Calculated properties

RPBE on rescaled PBEsol geometries run on Co (#194), step running along the [0001] direction on the (10-10) facet, unreconstructed, one layer high (remark: not checked against measurements; not resolved from the numerical error) finished: prefactor A of the repulsive energy per unit length A/w² between steps a distance w apart = 22 meV Å